Relaxed structures from a DFT study of N on O's site in In2O3 (Ia-3)

They can include metastable forms and reference structures, such as a clean host or a free molecule. Learned potentials proposed many of the starting structures, and made any amorphous part.

A periodic cell (In64NO95, charge -1), relaxed in HSE06:
160
Lattice="0 -10.157 -10.157 0 -10.157 10.157 -10.157 0 10.157" pbc="T T T"
In -2.197 -10.162 -7.621
In -0.001 -7.619 -7.274
O -0.983 -11.58 -6.44
O -1.426 -8.812 -6.056
In -0.001 -15.231 -5.073
In -2.536 -12.351 -5.076
In -0.002 -10.16 -5.088
In 0.001 -5.079 -5.076
O -1.408 -13.881 -4.094
O -3.668 -8.808 -4.114
O -4.121 -11.576 -3.737
O -1.369 -11.114 -3.688
O -0.97 -6.494 -3.732
In -2.198 -15.238 -2.536
In -2.883 -10.153 -2.547
In -2.192 -5.078 -2.538
In 0 -17.772 -2.19
In -5.079 -12.694 -2.194
O -3.753 -14.269 -1.425
O -6.423 -11.124 -1.423
O -1.37 -9.155 -1.435
O -1.009 -13.861 -1.33
O -4.12 -8.736 -1.346
O -0.967 -3.649 -1.347
O -1.42 -16.596 -0.966
O -3.657 -11.502 -0.976
O -1.42 -6.408 -0.966
In -0.001 -15.235 0.007
In -2.539 -13.048 0.001
In -7.615 -12.347 -0.001
In -10.155 -10.156 0
In -5.074 -10.156 -0.003
In -2.53 -7.964 -0.003
In -2.531 -2.885 -0.001
O -3.662 -16.584 0.973
O -1.454 -11.517 0.997
O -6.497 -8.814 0.97
O -3.655 -6.423 0.969
O -1.41 -1.345 0.967
O -0.973 -18.897 1.343
O -4.112 -13.821 1.344
O -6.043 -11.577 1.337
O -0.96 -8.756 1.33
O -4.102 -3.659 1.346
O -1.344 -14.275 1.438
O -8.807 -11.124 1.419
O -3.734 -9.183 1.419
O -6.419 -6.053 1.424
O -1.344 -4.107 1.419
In -5.076 -7.62 2.194
In -2.886 -15.239 2.541
In -7.269 -10.155 2.541
In -2.188 -10.162 2.532
In -2.883 -5.078 2.54
In -5.072 -12.693 2.881
In -0.001 -7.625 2.874
In -5.087 -2.538 2.874
O -8.814 -9.178 3.64
O -4.112 -16.657 3.734
O -1.346 -16.21 3.663
O -6.423 -14.266 3.653
O -9.193 -13.827 3.72
O -3.732 -11.123 3.657
O -6.048 -8.734 3.737
O -4.108 -6.499 3.734
O -1.345 -6.049 3.658
O -6.421 -4.111 3.659
O -3.741 -0.973 3.653
O -0.971 -11.579 3.751
O -3.656 -13.892 4.107
O -6.482 -11.505 4.092
O -1.423 -8.811 4.104
O -8.736 -6.421 4.109
O -3.658 -3.734 4.11
In -2.538 -17.431 5.081
In -5.08 -15.232 5.08
In -7.622 -13.043 5.067
In -2.536 -12.348 5.077
In -5.085 -10.162 5.085
In -7.628 -7.971 5.086
In -2.541 -7.274 5.079
In -5.079 -5.079 5.079
In -7.619 -2.884 5.075
O -8.743 -11.501 5.941
O -6.497 -16.578 6.049
O -1.421 -13.89 6.05
O -3.663 -8.814 6.049
O -6.5 -6.424 6.048
O -6.041 -13.81 6.418
O -4.095 -11.58 6.417
O -9.196 -8.727 6.409
O -0.975 -6.502 6.423
O -6.05 -3.658 6.422
O -6.427 -19.342 6.497
O -3.733 -16.204 6.498
O -8.805 -14.279 6.484
O -1.337 -11.122 6.502
O -6.439 -9.194 6.5
O -3.737 -6.052 6.499
O -8.812 -4.102 6.498
In -5.082 -17.773 7.272
In -10.138 -12.676 7.309
In -5.09 -7.629 7.274
In -7.273 -15.223 7.621
In -7.986 -10.192 7.63
In -2.881 -10.158 7.62
In -7.271 -5.074 7.617
In -5.07 -12.692 7.966
In -10.148 -7.614 7.967
O -8.812 -16.206 8.738
O -3.729 -14.266 8.737
O -6.332 -11.108 8.708
O -1.337 -9.191 8.735
O -8.813 -6.011 8.735
O -6.051 -16.658 8.813
N -9.169 -11.564 8.796
O -4.099 -8.731 8.812
O -6.048 -6.495 8.811
O -9.184 -1.419 8.812
O -8.732 -18.97 9.189
O -6.487 -13.9 9.189
O -3.619 -11.499 9.188
O -8.744 -8.744 9.194
O -6.501 -3.729 9.187
In -7.666 -12.344 10.108
In -10.154 -10.204 10.111
In -7.616 -17.428 10.157
In -5.079 -15.233 10.157
In -5.077 -10.168 10.155
In -2.541 -7.968 10.156
In -7.62 -7.264 10.159
In -10.154 -5.07 10.154
In -5.081 -5.08 10.156
O -8.735 -13.914 11.148
O -6.495 -8.812 11.133
O -8.734 -3.726 11.124
O -9.186 -16.67 11.5
O -6.066 -11.59 11.489
O -9.193 -6.485 11.507
O -3.734 -9.192 11.576
O -6.426 -6.047 11.577
O -8.835 -11.132 11.654
In -5.082 -7.624 12.35
In -10.155 -2.537 12.35
In -10.154 -12.695 12.358
In -7.964 -15.236 12.696
In -7.282 -10.165 12.693
In -7.968 -5.079 12.697
O -8.811 -9.174 13.829
O -9.189 -13.817 13.904
O -6.051 -8.739 13.892
O -6.499 -11.504 14.267
O -8.74 -6.423 14.266
In -10.155 -10.154 15.233
In -5.082 -10.159 15.232
In -7.62 -7.958 15.236
O -8.732 -11.497 16.206
O -9.189 -8.734 16.585
In -10.156 -12.692 17.427
In -7.963 -10.154 17.774

A periodic cell (In64NO95, charge +1), relaxed in HSE06:
160
Lattice="0 -10.157 -10.157 0 -10.157 10.157 -10.157 0 10.157" pbc="T T T"
In -2.192 -10.158 -7.631
O -0.965 -11.579 -6.435
O -1.421 -8.817 -6.055
In -2.52 -12.38 -5.118
O -1.42 -13.902 -4.114
O -3.593 -8.878 -4.106
O -4.093 -11.608 -3.767
O -1.303 -11.162 -3.694
O -0.979 -6.498 -3.737
In -2.818 -10.247 -2.623
In -2.182 -15.226 -2.527
In -2.196 -5.083 -2.541
In -5.095 -12.666 -2.195
In -0.029 -7.612 -2.188
O -3.718 -14.196 -1.419
O -6.436 -11.112 -1.43
O -1.494 -9.153 -1.425
O -0.952 -13.814 -1.344
O -0.978 -3.656 -1.342
N -4.577 -8.171 -1.099
O -1.358 -16.576 -0.964
O -3.678 -11.36 -1.003
O -5.611 -7.018 -0.967
O -1.421 -6.408 -0.961
In -5.077 -15.22 -0.004
In -2.55 -13 -0.01
In -7.615 -12.345 0.006
In -5.157 -10.054 0.001
In -0.045 -10.142 0.003
In -2.616 -7.888 0.023
In -2.528 -2.886 0.006
In -5.023 -5.095 0.079
O -3.644 -16.567 0.952
O -1.447 -11.485 0.962
O -1.421 -1.339 0.964
O -6.571 -8.815 1.113
O -3.625 -6.373 1.109
O -0.963 -18.891 1.343
O -4.102 -13.795 1.329
O -6.047 -11.56 1.331
O -1.004 -8.716 1.33
O -1.34 -14.245 1.408
O -8.817 -11.135 1.431
O -6.428 -6.037 1.442
O -1.333 -4.103 1.435
O -4.09 -3.628 1.354
O -3.764 -9.17 1.457
In -0.008 -12.686 2.193
In -5.083 -7.612 2.27
In -2.876 -15.225 2.521
In -2.217 -10.136 2.543
In -7.288 -10.177 2.586
In -2.856 -5.055 2.596
In -5.066 -12.673 2.866
In -10.155 -7.618 2.89
In -0.008 -7.622 2.876
In -5.095 -2.551 2.877
O -1.341 -16.197 3.646
O -3.732 -0.988 3.635
O -4.114 -16.661 3.729
O -6.416 -14.263 3.654
O -9.182 -13.82 3.729
O -0.98 -11.568 3.724
O -3.739 -11.12 3.674
O -8.816 -9.179 3.676
O -1.329 -6.057 3.679
O -6.421 -4.113 3.674
O -6.051 -8.732 3.805
O -4.105 -6.5 3.805
O -3.651 -13.884 4.087
O -6.489 -11.503 4.11
O -1.419 -8.808 4.116
O -8.741 -6.423 4.121
O -3.668 -3.741 4.117
In -2.512 -17.422 5.049
In -7.625 -13.025 5.046
In -5.066 -15.209 5.055
In -0.001 -15.227 5.08
In -2.538 -12.347 5.075
In -10.139 -10.16 5.062
In -5.079 -10.156 5.109
In -0.007 -10.162 5.073
In -7.623 -7.956 5.113
In -2.533 -7.28 5.113
In -5.079 -5.08 5.113
In -0.003 -5.087 5.068
In -7.623 -2.886 5.081
O -8.723 -11.502 6.045
O -1.429 -13.894 6.05
O -3.656 -8.817 6.076
O -6.501 -6.42 6.076
O -6.509 -16.578 6.161
O -6.421 -19.379 6.424
O -3.732 -16.203 6.443
O -6.058 -13.807 6.406
O -4.107 -11.592 6.432
O -9.207 -8.743 6.44
O -0.946 -6.498 6.443
O -6.056 -3.645 6.431
O -8.838 -14.249 6.478
O -1.343 -11.128 6.499
O -6.43 -9.191 6.547
O -3.725 -6.047 6.547
O -8.819 -4.106 6.502
In -5.038 -17.826 7.072
In -10.151 -12.7 7.265
In -0.005 -12.696 7.276
In -5.078 -7.619 7.297
In -7.324 -15.162 7.561
In -7.976 -10.165 7.632
In -2.879 -10.164 7.627
In -7.279 -5.072 7.628
In -10.129 -17.784 7.971
In -5.06 -12.727 7.965
O -3.741 -14.304 8.748
O -6.439 -11.2 8.737
O -1.339 -9.182 8.737
O -8.816 -6.054 8.739
O -8.653 -16.243 8.766
O -9.212 -11.57 8.813
O -4.107 -8.749 8.829
O -6.048 -6.49 8.827
O -9.186 -1.423 8.813
O -8.727 -18.979 9.194
O -6.481 -14.03 9.176
O -3.663 -11.52 9.185
O -8.796 -8.814 9.193
O -6.492 -3.721 9.187
In -10.138 -15.226 10.166
In -7.626 -12.372 10.15
In -5.078 -10.176 10.156
In -2.526 -7.961 10.155
In -7.627 -7.275 10.154
In -10.154 -5.075 10.161
In -10.155 -0.008 10.157
In -7.63 -17.485 10.252
O -8.726 -13.891 11.122
O -6.509 -8.825 11.106
O -8.726 -3.74 11.123
O -9.197 -16.644 11.514
O -6.067 -11.595 11.485
O -9.184 -6.501 11.509
O -8.834 -11.128 11.562
O -3.736 -9.185 11.575
O -6.415 -6.053 11.574
In -5.077 -7.618 12.332
In -10.15 -2.542 12.343
In -7.964 -15.229 12.717
In -7.29 -10.158 12.674
In -7.954 -5.083 12.689
O -8.821 -9.188 13.803
O -9.192 -13.81 13.886
O -6.044 -8.731 13.879
O -6.514 -11.508 14.238
O -8.71 -6.421 14.277
In -5.08 -10.201 15.187
In -7.631 -7.979 15.22
O -8.742 -11.502 16.198
O -9.175 -8.742 16.581
In -7.966 -10.165 17.761

A periodic cell (In64NO95, charge +5), relaxed in HSE06:
160
Lattice="0 -10.157 -10.157 0 -10.157 10.157 -10.157 0 10.157" pbc="T T T"
In -2.21 -10.153 -7.609
In -0.018 -7.601 -7.274
O -0.985 -11.572 -6.406
O -1.437 -8.804 -6.037
In -2.526 -12.37 -5.083
In -0.035 -10.146 -5.067
In -5.008 -10.15 -5.023
O -1.427 -13.917 -4.118
O -3.649 -8.794 -4.101
O -1.012 -6.458 -3.781
O -4.075 -11.594 -3.728
O -1.326 -11.132 -3.624
In -0.018 -12.744 -2.925
In -2.188 -15.253 -2.569
In -2.914 -10.155 -2.57
In -2.231 -5.028 -2.557
In -0.097 -7.515 -2.302
In 0 -17.783 -2.208
In -5.069 -12.69 -2.187
O -1.327 -9.103 -1.53
O -3.716 -14.255 -1.446
O -6.391 -11.142 -1.428
O -0.935 -13.782 -1.336
O -4.088 -8.738 -1.344
O -0.993 -3.641 -1.344
O -1.434 -16.566 -0.999
O -1.438 -6.404 -0.987
O -3.582 -11.474 -0.944
In -0.404 -10.342 -0.207
In -5 -15.206 -0.007
In 0 -15.246 -0.031
In -2.558 -13.092 -0.025
In -7.618 -12.356 0.005
In -5.074 -10.155 0.012
In -2.577 -7.912 -0.006
In -5.086 -5.09 -0.001
In -0.079 -5.027 0.007
In -2.54 -2.885 0.019
O -3.641 -16.587 0.992
O -1.372 -11.616 1.045
O -6.493 -8.809 0.976
O -3.662 -6.39 0.981
O -1.453 -1.316 0.98
O -0.902 -8.846 1.238
O -4.094 -13.818 1.349
O -6.055 -11.575 1.34
O -4.174 -3.589 1.325
O -1.054 -18.873 1.354
O -1.38 -14.357 1.381
O -8.833 -11.127 1.428
O -3.694 -9.165 1.413
O -6.435 -6.032 1.415
O -1.376 -4.078 1.439
In -5.09 -7.613 2.2
In -0.008 -2.52 2.207
In -0.193 -12.924 2.334
In -7.291 -10.158 2.546
In -2.892 -15.228 2.576
In -2.205 -10.151 2.564
In -2.89 -5.079 2.55
In -0.009 -7.651 2.832
In -5.092 -12.689 2.877
In -5.062 -2.579 2.923
O -6.421 -14.282 3.646
O -3.728 -11.134 3.646
O -1.333 -6.083 3.615
O -3.754 -0.96 3.637
O -1.337 -16.186 3.656
O -9.21 -13.836 3.735
O -0.974 -11.601 3.734
O -8.834 -9.183 3.715
O -6.059 -8.738 3.728
O -4.104 -6.506 3.733
O -6.426 -4.109 3.681
O -4.082 -16.624 3.793
O -3.668 -13.879 4.108
O -6.511 -11.506 4.113
O -1.388 -8.824 4.064
O -8.742 -6.435 4.128
O -3.645 -3.746 4.106
In -7.62 -13.073 5.045
In -5.059 -10.155 5.037
In -2.54 -17.414 5.084
In -5.078 -15.208 5.105
In -2.557 -12.356 5.095
In -0.01 -10.176 5.1
In -7.604 -7.956 5.072
In -2.528 -7.286 5.057
In -10.156 -5.078 5.089
In -5.055 -5.099 5.083
In -0.014 -5.116 5.059
In -7.61 -2.927 5.14
O -6.499 -16.574 6.038
O -8.769 -11.557 6.03
O -3.641 -8.819 6.036
O -1.414 -13.878 6.05
O -6.487 -6.439 6.064
O -6.071 -13.811 6.415
O -4.111 -11.57 6.416
O -0.963 -6.523 6.398
O -6.014 -3.666 6.431
O -6.412 -19.342 6.467
O -3.747 -16.194 6.514
O -8.82 -14.288 6.48
O -1.34 -11.129 6.49
O -6.396 -9.201 6.473
O -3.728 -6.07 6.499
O -8.816 -4.115 6.52
O -9.141 -8.775 6.593
In -5.077 -17.758 7.288
In -5.056 -7.628 7.254
In -7.867 -10.305 7.429
In -7.288 -15.266 7.595
In -2.866 -10.145 7.58
In -7.238 -5.051 7.562
In -5.03 -12.752 7.907
O -8.866 -6.064 8.647
O -8.818 -16.198 8.746
O -1.366 -9.177 8.736
O -6.06 -16.658 8.812
O -3.746 -14.27 8.756
O -6.416 -11.117 8.757
O -4.155 -8.765 8.833
O -6.003 -6.463 8.818
O -9.175 -1.416 8.816
O -9.171 -11.464 8.871
O -6.494 -13.908 9.147
O -3.63 -11.543 9.142
O -8.753 -18.966 9.179
O -6.502 -3.776 9.211
O -8.439 -8.809 9.443
In -7.583 -12.427 10.05
In -4.956 -10.296 10.114
In -2.55 -7.944 10.123
In -7.6 -6.762 10.129
In -7.619 -17.437 10.157
In -0.014 -10.155 10.154
N -8.152 -9.434 10.475
O -8.734 -3.767 11.12
O -8.796 -13.652 11.196
O -7.298 -8.862 11.161
O -9.189 -16.587 11.512
O -6.306 -11.443 11.536
O -9.216 -6.465 11.464
O -3.934 -9.198 11.58
O -6.364 -6.105 11.655
In -4.969 -7.541 12.455
In -7.941 -15.252 12.729
In -7.987 -5.062 12.743
In -7.192 -10.268 13.033
O -8.849 -9.337 13.722
O -6.045 -8.718 13.842
O -9.168 -13.85 13.921
O -8.749 -6.501 14.214
O -6.395 -11.577 14.395
In -7.624 -7.94 15.271
O -8.722 -11.507 16.195
O -9.173 -8.744 16.55
In -10.153 -12.685 17.441
In -7.946 -10.166 17.777

A periodic cell (In64NO95, charge +4, net moment 1 μB), relaxed in HSE06:
160
Lattice="0 -10.157 -10.157 0 -10.157 10.157 -10.157 0 10.157" pbc="T T T"
In -2.217 -10.15 -7.611
In -0.02 -7.597 -7.274
O -0.985 -11.569 -6.409
O -1.439 -8.801 -6.041
In -2.53 -12.365 -5.082
In -0.027 -10.144 -5.069
In -5.022 -10.154 -5.026
O -1.425 -13.909 -4.116
O -3.649 -8.798 -4.098
O -1.007 -6.462 -3.768
O -4.081 -11.589 -3.723
O -1.331 -11.128 -3.633
In -0.015 -12.73 -2.915
In -2.194 -15.246 -2.563
In -2.898 -10.156 -2.557
In -2.225 -5.033 -2.549
In -0.079 -7.528 -2.281
In -0.006 -17.779 -2.206
In -5.073 -12.688 -2.182
O -1.311 -9.116 -1.504
O -3.724 -14.255 -1.435
O -6.398 -11.129 -1.425
O -0.95 -13.796 -1.341
O -4.083 -8.737 -1.344
O -0.987 -3.642 -1.34
O -1.436 -16.569 -0.993
O -1.437 -6.403 -0.982
O -3.598 -11.475 -0.942
In -0.281 -10.266 -0.152
In -5.03 -15.21 -0.003
In -0.005 -15.239 -0.031
In -2.551 -13.073 -0.024
In -7.621 -12.347 0.007
In -5.077 -10.149 0.012
In -2.572 -7.916 -0.001
In -5.086 -5.088 0
In -0.053 -5.037 0.006
In -2.542 -2.879 0.019
O -3.644 -16.579 0.991
O -1.333 -11.584 1.028
O -6.498 -8.802 0.975
O -3.667 -6.396 0.982
O -1.45 -1.316 0.983
O -4.099 -13.812 1.348
O -6.056 -11.568 1.343
O -0.936 -8.807 1.264
O -4.159 -3.607 1.333
O -1.052 -18.87 1.354
O -1.384 -14.34 1.385
O -8.833 -11.119 1.429
O -3.708 -9.169 1.418
O -6.439 -6.028 1.419
O -1.369 -4.082 1.434
In -5.092 -7.609 2.202
In -0.008 -2.522 2.206
In -0.186 -12.906 2.326
In -7.291 -10.152 2.546
In -2.89 -5.074 2.55
In -2.896 -15.224 2.573
In -2.204 -10.145 2.561
In 0.001 -7.645 2.836
In -5.093 -12.686 2.879
In -5.076 -2.57 2.912
O -6.422 -14.282 3.64
O -3.728 -11.128 3.649
O -1.336 -6.076 3.622
O -3.756 -0.959 3.641
O -1.34 -16.181 3.659
O -9.203 -13.835 3.733
O -0.976 -11.595 3.735
O -8.834 -9.176 3.7
O -6.06 -8.735 3.73
O -4.108 -6.501 3.736
O -6.431 -4.101 3.684
O -4.083 -16.621 3.79
O -3.668 -13.875 4.11
O -6.509 -11.504 4.112
O -1.386 -8.821 4.073
O -8.743 -6.428 4.123
O -3.654 -3.738 4.108
In -5.066 -10.152 5.048
In -2.539 -17.414 5.089
In -5.08 -15.208 5.102
In -7.624 -13.061 5.052
In -2.557 -12.351 5.098
In -0.005 -10.172 5.097
In -7.611 -7.953 5.075
In -2.53 -7.282 5.061
In -10.154 -5.078 5.097
In -5.063 -5.091 5.087
In -0.012 -5.107 5.06
In -7.61 -2.91 5.137
O -6.499 -16.576 6.04
O -8.758 -11.534 6.042
O -3.645 -8.815 6.041
O -1.417 -13.877 6.053
O -6.495 -6.43 6.064
O -6.068 -13.811 6.413
O -4.109 -11.569 6.418
O -0.966 -6.516 6.403
O -6.025 -3.662 6.436
O -6.416 -19.339 6.473
O -3.746 -16.193 6.515
O -8.82 -14.281 6.482
O -1.342 -11.124 6.494
O -6.403 -9.193 6.475
O -9.159 -8.755 6.549
O -3.732 -6.064 6.5
O -8.816 -4.113 6.526
In -5.075 -17.761 7.286
In 0 -12.683 7.287
In -5.067 -7.621 7.259
In -7.889 -10.256 7.483
In -7.287 -15.262 7.595
In -2.877 -10.147 7.594
In -7.249 -5.057 7.591
In -5.038 -12.742 7.915
O -8.82 -16.194 8.745
O -6.4 -11.156 8.722
O -1.369 -9.177 8.738
O -8.851 -6.086 8.677
O -6.058 -16.663 8.813
O -3.745 -14.263 8.753
O -4.158 -8.756 8.832
O -6.02 -6.464 8.821
O -9.18 -1.409 8.819
O -9.193 -11.52 8.857
O -8.757 -18.959 9.182
O -6.502 -13.922 9.154
O -3.646 -11.524 9.166
O -6.502 -3.754 9.21
O -8.412 -8.902 9.333
In -7.586 -12.414 10.042
In -5.019 -10.26 10.118
In -2.56 -7.946 10.127
In -7.608 -6.955 10.132
In -7.622 -17.43 10.158
In -0.018 -10.15 10.158
N -8.111 -9.599 10.436
O -7.113 -8.966 11.051
O -8.737 -3.751 11.124
O -8.793 -13.657 11.197
O -9.194 -16.582 11.51
O -6.27 -11.516 11.543
O -9.205 -6.469 11.47
O -3.924 -9.193 11.58
O -6.381 -6.127 11.629
In -4.979 -7.539 12.445
In -7.947 -15.239 12.727
In -7.98 -5.07 12.72
In -7.173 -10.215 12.949
O -8.833 -9.325 13.725
O -9.175 -13.841 13.926
O -6.034 -8.706 13.852
O -8.746 -6.491 14.222
O -6.426 -11.543 14.366
In -7.623 -7.944 15.263
O -8.728 -11.504 16.204
O -9.175 -8.739 16.553
In -7.952 -10.158 17.78

A periodic cell (In64NO95, charge +3, net moment 2 μB), relaxed in HSE06:
160
Lattice="0 -10.157 -10.157 0 -10.157 10.157 -10.157 0 10.157" pbc="T T T"
In -2.216 -10.152 -7.614
In -0.016 -7.602 -7.278
O -0.982 -11.571 -6.412
O -1.436 -8.805 -6.044
In -2.528 -12.365 -5.084
In -0.023 -10.146 -5.074
In -5.022 -10.155 -5.032
O -1.424 -13.908 -4.116
O -3.645 -8.802 -4.1
O -1 -6.47 -3.766
O -4.076 -11.589 -3.724
O -1.327 -11.128 -3.637
In -0.012 -12.728 -2.911
In -2.192 -15.246 -2.561
In -2.888 -10.158 -2.555
In -2.22 -5.041 -2.549
In -0.066 -7.539 -2.28
In -0.005 -17.779 -2.204
In -5.069 -12.687 -2.185
O -1.292 -9.127 -1.494
O -3.722 -14.255 -1.435
O -6.396 -11.129 -1.426
O -0.95 -13.796 -1.339
O -4.072 -8.738 -1.345
O -0.984 -3.645 -1.34
O -1.434 -16.569 -0.99
O -1.43 -6.408 -0.985
O -3.599 -11.478 -0.945
In -0.263 -10.276 -0.129
In -5.024 -15.21 -0.001
In 0 -15.24 -0.027
In -2.548 -13.072 -0.021
In -7.618 -12.348 0.005
In -5.072 -10.152 0.01
In -2.561 -7.921 0.001
In -5.082 -5.093 -0.002
In -0.05 -5.039 0.004
In -2.539 -2.883 0.017
O -3.641 -16.58 0.993
O -1.348 -11.582 1.035
O -6.494 -8.808 0.972
O -3.66 -6.398 0.98
O -1.448 -1.319 0.98
O -4.097 -13.814 1.349
O -6.054 -11.572 1.341
O -0.935 -8.802 1.273
O -4.156 -3.611 1.33
O -1.05 -18.874 1.351
O -1.376 -14.335 1.392
O -8.831 -11.122 1.427
O -3.708 -9.17 1.418
O -6.433 -6.035 1.417
O -1.365 -4.084 1.434
In -5.087 -7.612 2.2
In -0.005 -2.523 2.205
In -0.164 -12.892 2.321
In -7.287 -10.154 2.543
In -2.888 -5.075 2.549
In -2.888 -15.225 2.573
In -2.206 -10.146 2.566
In 0 -7.641 2.841
In -5.09 -12.689 2.878
In -5.075 -2.568 2.906
O -6.419 -14.284 3.639
O -3.731 -11.132 3.648
O -1.335 -6.073 3.625
O -3.752 -0.962 3.639
O -1.336 -16.189 3.66
O -9.2 -13.832 3.732
O -0.977 -11.595 3.742
O -8.831 -9.179 3.692
O -6.057 -8.736 3.727
O -4.106 -6.502 3.736
O -6.426 -4.105 3.68
O -4.08 -16.627 3.79
O -3.666 -13.881 4.11
O -6.508 -11.505 4.11
O -1.396 -8.82 4.079
O -8.739 -6.431 4.12
O -3.651 -3.739 4.105
In -5.063 -10.154 5.047
In -2.534 -17.419 5.089
In -5.077 -15.214 5.101
In -7.621 -13.064 5.051
In -2.553 -12.356 5.097
In -0.01 -10.17 5.103
In -7.609 -7.955 5.071
In -2.531 -7.281 5.063
In -10.151 -5.083 5.096
In -5.062 -5.09 5.085
In -0.01 -5.105 5.062
In -7.61 -2.911 5.132
O -6.497 -16.58 6.037
O -8.756 -11.537 6.034
O -3.644 -8.817 6.045
O -1.415 -13.883 6.054
O -6.494 -6.431 6.064
O -6.065 -13.815 6.409
O -4.106 -11.574 6.414
O -0.966 -6.515 6.404
O -6.023 -3.661 6.434
O -6.413 -19.34 6.472
O -3.743 -16.198 6.514
O -8.818 -14.282 6.483
O -1.341 -11.129 6.501
O -6.398 -9.194 6.469
O -9.156 -8.757 6.531
O -3.732 -6.063 6.501
O -8.814 -4.113 6.526
In -5.072 -17.767 7.285
In -5.067 -7.623 7.26
In -7.881 -10.263 7.474
In -7.286 -15.266 7.594
In -2.875 -10.15 7.594
In -7.245 -5.055 7.589
In -5.036 -12.747 7.912
O -8.818 -16.2 8.743
O -6.393 -11.163 8.715
O -1.368 -9.176 8.737
O -8.849 -6.077 8.675
O -6.055 -16.67 8.812
O -3.741 -14.268 8.75
O -9.187 -11.523 8.849
O -4.16 -8.76 8.834
O -6.012 -6.459 8.82
O -9.179 -1.413 8.82
O -8.754 -18.965 9.184
O -6.497 -13.928 9.151
O -3.636 -11.529 9.16
O -6.499 -3.754 9.209
O -8.35 -8.866 9.264
In -7.585 -12.419 10.045
In -5.01 -10.273 10.118
In -2.559 -7.947 10.128
In -7.603 -6.94 10.132
In -7.62 -17.435 10.157
In -0.016 -10.152 10.157
N -8.148 -9.568 10.386
O -7.206 -8.95 11.085
O -8.733 -3.751 11.123
O -8.787 -13.688 11.189
O -9.189 -16.597 11.508
O -6.261 -11.507 11.532
O -9.206 -6.465 11.47
O -3.918 -9.193 11.577
O -6.376 -6.126 11.631
In -4.979 -7.546 12.447
In -7.945 -15.242 12.721
In -7.978 -5.07 12.721
In -7.208 -10.233 12.95
O -8.843 -9.307 13.749
O -6.043 -8.719 13.841
O -9.172 -13.847 13.927
O -8.744 -6.482 14.225
O -6.423 -11.548 14.365
In -7.625 -7.948 15.259
O -8.726 -11.504 16.206
O -9.176 -8.738 16.56
In -10.153 -12.687 17.444
In -7.95 -10.159 17.78
